Calculations on a random solid solution of Ba2.3Sr0.7V2O8 (R-3m) with DFT (r2SCAN) yield an enthalpy of formation of -3.13 eV/atom.